DFT results

When the (110) surface of chalcopyrite MgSiN2 (I-42d) (11.4 Å film) is calculated with PBEsol, the surface energy is 2.20 J/m².
When hexagonal Cr2SbTe(11-20) (P-6m2) (8.0 Å thick film) is calculated with MACE-MPA-0 (machine-learned potential), the surface energy is 0.66 J/m².
When rutile O2V(100) (11.4 Å thick film) is calculated with SevenNet-l3i5 (machine-learned potential), the surface energy is 0.93 J/m².
We ran PET-OMat-S (machine-learned potential) on delta-Ni3Ta(100) (10.6 Å thick film) and found that its surface energy is 2.30 J/m².
When trigonal O2Ti(10-11) (P3_121) (3.9 Å thick film) is calculated with Buckingham (force field), the surface energy is 0.64 J/m². In the lab, O2Ti (rutile, P42/mnm) shows a mean surface energy of 2.2 J/m² (anhydrous surface).
When the (010) surface of LuRuB4 (Pbam) (11.4 Å film) is calculated with r2SCAN, the surface energy is 3.09 J/m².
When orthorhombic AsCd(001) (Pbca) (8.2 Å thick film) is calculated with SevenNet-l3i5+D3(BJ) (machine-learned potential), the surface energy is 0.60 J/m².
We ran r2SCAN on tetragonal Al2NbNi(100) (I-4m2) (7.6 Å thick film) (remark: doubtful: it includes the strain energy of another functional's geometry) and found that its surface energy is 1.89 J/m².
When orthorhombic Ge3Pd2Pt4(010) (Amm2) (17.4 Å thick film) is calculated with LDA, the surface energy is 1.75 J/m².
When orthorhombic Si4VW(010) (Cmmm) (15.6 Å thick film) is calculated with PBE+rVV10L (remark: doubtful: it includes the strain energy of another functional's geometry), the surface energy is 2.65 J/m².
We ran PET-OMat-S (machine-learned potential) on the (110) surface of NbTe4 (P4/mcc) (9.4 Å film) and found that its surface energy is 0.06 J/m².
When tetragonal Pd4S(001) (P-42_1c) (11.1 Å thick film) is calculated with r2SCAN, the surface energy is 1.38 J/m².
When monoclinic Al4GeO8(001) (C2/m) (22.8 Å thick film) is calculated with r2SCAN, the surface energy is 1.74 J/m².
We ran r2SCAN on tetragonal PTa(110) (I4_1md) (8.2 Å thick film) (remark: doubtful: it includes the strain energy of another functional's geometry) and found that its surface energy is 2.39 J/m².
When monoclinic Cd2O7V2(110) (C2/m) (5.5 Å thick film) is calculated with TPSS (remark: doubtful: it includes the strain energy of another functional's geometry), the surface energy is 0.37 J/m².
We ran PBEsol on tetragonal NbO4Sc(001) (I4_1/a) (10.6 Å thick film) (remark: doubtful: it includes the strain energy of another functional's geometry) and found that its surface energy is 0.85 J/m².
We ran r2SCAN on the (010) surface of Al3P2As (Imm2) (11.8 Å film) and found that its surface energy is 1.04 J/m².
When cubic Pt(111) (Fm-3m) (20.5 Å thick film) is calculated with PBE (remark: doubtful: it includes the strain energy of another functional's geometry), the surface energy is 1.46 J/m². When Pt (Fm-3m) is measured, the mean surface energy is 2.28 J/m² (polycrystal).
When tetragonal KNa2S4Sb(001) (I-42m) (11.7 Å thick film) is calculated with r2SCAN, the surface energy is 0.22 J/m².
When orthorhombic As2Ga3P(010) (Imm2) (5.9 Å thick film) is calculated with r2SCAN, the surface energy is 0.78 J/m².
When trigonal AlInN2(11-20) (P3m1) (9.9 Å thick film) is calculated with PBEsol, the surface energy is 1.47 J/m².
We ran SevenNet-l3i5 (machine-learned potential) on orthorhombic RhRu3(010) (Pmmn) (6.5 Å thick film) and found that its surface energy is 2.47 J/m².
When rhombohedral NRu2(11-20) (R-3m) (4.1 Å thick film) is calculated with PET-OMat-S (machine-learned potential), the surface energy is 1.50 J/m².
We ran LDA on orthorhombic GeNi(100) (Pnma) (7.9 Å thick film) and found that its surface energy is 2.18 J/m².